Simulation summary

Within r²SCAN, CrLiCs2Br6 (P-3m1, #164) is found to have a magnetic moment of 0.30 μB/atom.
A (10-10) slab of GaFe3Ta2 (P6_3/mmc, #194) (d_slab = 4.2 Å) was studied in HSE06, where its magnetic moment equals 1.47 μB/atom.